Calculated properties

HSE12 gives EuMg2La (#225) a near-Fermi-level density of states (DOS, window half-width ≈ 0.2 eV) of 0.598 states/eV per atom, a spin polarisation near the Fermi level of 7.97 % and a max. atomic spin moment ms of 6.772 μB. PBEsol predicts that NaMn3O6 (#12) has a heat of formation of -1.8 eV per atom. PBEsol predicts that In5CuSe6S2 (#160) has a near-Fermi-level density of states (DOS, window half-width ≈ 0.4 eV) of 0.260 states/eV per atom. As measured, Fe3Pt (Pm-3m) has a saturation moment per atom of 2.2 μB (Cu3Au (L1_2) type, ordered, extrapolated to 0 K, magnetization). r2SCAN predicts that L12 Fe3Pt (Pm-3m) has a total magnetic moment per atom of 2.3 μB/atom.